Simulation summary

According to an optimally tuned hybrid, titanium orthosilicate (space group F-43m) has a theoretical electronic band gap of 7.9 eV.